{"formula": "H2N–Si–NH–Si–OCH3 surface dimer under −1% strain", "xc": "VASP (PBE, initial state)", "O 1s binding energy shift [eV]": 0.39, "ΔEB(Si 2p) of the left atom [eV]": 0.25}
{"formula": "HO–Si(NH)–S–Si–OH dimers at +0.5% strain", "xc": "VASP (PBE, initial state)", "O 1s binding energy shift [eV]": 0.21, "ΔEB(Si 2p) of the left atom [eV]": 0.66, "Si 2p XPS shift of the right-hand atom [eV]": 0.83}
{"formula": "H3CO/H-terminated Si dimer (H3CO–Si–Si–H)", "xc": "VASP (PBE, half hole)", "O 1s binding energy shift [eV]": -0.21, "ΔEB(Si 2p) of the left atom [eV]": 0.90, "Si 2p XPS shift of the right-hand atom [eV]": 0.23}
{"formula": "S-bridged dimer structure HO-Si-S-Si-NH2", "xc": "Quantum ESPRESSO (PBE, equivalent core)", "O 1s binding energy shift [eV]": -1.08, "N 1s binding energy shift [eV]": 0.37, "ΔEB(Si 2p) of the left atom [eV]": 1.14, "Si 2p XPS shift of the right-hand atom [eV]": 1.20}
{"formula": "H3CO–Si–NH–Si(O)–Cl dimers", "xc": "VASP (PBE, initial state)", "O 1s binding energy shift [eV]": -0.32, "ΔEB(Si 2p) of the left atom [eV]": 0.54, "Si 2p XPS shift of the right-hand atom [eV]": 0.98}
{"formula": "H3C–Si(O)(O)–O–Si–SH surface dimer at +1% strain", "xc": "VASP (PBE, initial state)", "O 1s binding energy shift [eV]": -0.50, "ΔEB(Si 2p) of the left atom [eV]": 1.29, "Si 2p XPS shift of the right-hand atom [eV]": 0.83}
{"formula": "H2N–Si–O–Si–H dimers", "xc": "Quantum ESPRESSO (PBE, equivalent core)", "O 1s binding energy shift [eV]": -0.67, "ΔEB(Si 2p) of the left atom [eV]": 1.57, "Si 2p XPS shift of the right-hand atom [eV]": 1.29}
{"formula": "H3C–Si(NH)–Si–OCH3 surface dimer under +1.5% strain", "xc": "Quantum ESPRESSO (PBE, equivalent core)", "O 1s binding energy shift [eV]": -0.16, "ΔEB(Si 2p) of the left atom [eV]": 0.41}
{"formula": "H3C–Si(O)(O)–O–Si(O)(O)–NH2 surface dimer at +0.5% strain", "xc": "VASP (PBE, initial state)", "O 1s binding energy shift [eV]": -0.21, "Si 2p XPS shift of the right-hand atom [eV]": 1.19}
{"formula": "H3CO–Si–O–Si(NH)–OH dimers at +1.5% strain", "xc": "r2SCAN ΔSCF with a full core hole", "O 1s binding energy shift [eV]": -0.05, "ΔEB(Si 2p) of the left atom [eV]": 1.57, "Si 2p XPS shift of the right-hand atom [eV]": 1.69}
{"formula": "Cl–Si(O)–NH–Si–CH3 dimers at +1% strain", "xc": "r2SCAN ΔSCF with a full core hole", "O 1s binding energy shift [eV]": -0.90, "ΔEB(Si 2p) of the left atom [eV]": 2.06, "Si 2p XPS shift of the right-hand atom [eV]": 0.82}
{"formula": "H3C–Si–Si(O)(O)–OH surface dimer", "xc": "VASP (PBE, initial state)", "O 1s binding energy shift [eV]": 0.11, "ΔEB(Si 2p) of the left atom [eV]": 0.00, "Si 2p XPS shift of the right-hand atom [eV]": 1.51}
{"formula": "H–Si(O)(O)–O–Si–CH3 dimers at +0.5% strain", "xc": "r2SCAN ΔSCF with a full core hole", "O 1s binding energy shift [eV]": -0.34, "Si 2p XPS shift of the right-hand atom [eV]": 1.23}
{"formula": "H–Si(μ-O)Si–OH surface dimer (strain ε = −1%)", "xc": "VASP (PBE, initial state)", "O 1s binding energy shift [eV]": 0.03, "ΔEB(Si 2p) of the left atom [eV]": 0.42}
{"formula": "H–Si–O–Si(CH2)(O)–F dimers at +2% strain", "xc": "VASP (PBE, initial state)", "O 1s binding energy shift [eV]": -0.27, "Si 2p XPS shift of the right-hand atom [eV]": 1.25}
{"formula": "H–Si–NH–Si(O)–F dimer under a strain of −1%", "xc": "Quantum ESPRESSO (PBE, equivalent core)", "O 1s binding energy shift [eV]": -0.99, "Si 2p XPS shift of the right-hand atom [eV]": 2.29}
{"formula": "H3CO–Si(O)(O)–Si–OH dimers", "xc": "VASP (PBE, initial state)", "O 1s binding energy shift [eV]": -0.14, "ΔEB(Si 2p) of the left atom [eV]": 1.28, "Si 2p XPS shift of the right-hand atom [eV]": 0.46}
{"formula": "surface with F–Si(O)(O)–S–Si–OH dimers at an applied strain of +0.5%", "xc": "VASP (PBE, half hole)", "O 1s binding energy shift [eV]": -0.07, "Si 2p XPS shift of the right-hand atom [eV]": 1.40}
{"formula": "CH2-bridged Si dimer with H on the left atom and OH on the right at +2% applied strain", "xc": "Quantum ESPRESSO (PBE, equivalent core)", "O 1s binding energy shift [eV]": -0.31, "ΔEB(Si 2p) of the left atom [eV]": 0.64}
{"formula": "Si–O–Si(O)(O) dimer capped with HO (left) and OH (right) at +0.5% applied strain", "xc": "VASP (PBE, initial state)", "O 1s binding energy shift [eV]": -0.57, "Si 2p XPS shift of the right-hand atom [eV]": 1.86}
{"formula": "H3CO–Si(NH)–O–Si–CN dimers at +1.5% strain", "xc": "Quantum ESPRESSO (PBE, equivalent core)", "O 1s binding energy shift [eV]": -0.04, "ΔEB(Si 2p) of the left atom [eV]": 1.72, "Si 2p XPS shift of the right-hand atom [eV]": 1.60}
{"formula": "+1.5%-strained H3C–Si–CH2–Si(NH)(O)–F dimer structure", "xc": "Quantum ESPRESSO (PBE, equivalent core)", "O 1s binding energy shift [eV]": -0.62, "Si 2p XPS shift of the right-hand atom [eV]": 3.33}
{"formula": "surface with H–Si(O)(O)–S–Si–OH dimers at an applied strain of +2%", "xc": "VASP (PBE, half hole)", "O 1s binding energy shift [eV]": 0.06, "Si 2p XPS shift of the right-hand atom [eV]": 1.40}
{"formula": "HO–Si–Si(O)–SH surface dimer under +0.5% strain", "xc": "VASP (PBE, initial state)", "O 1s binding energy shift [eV]": -0.19, "Si 2p XPS shift of the right-hand atom [eV]": 0.50}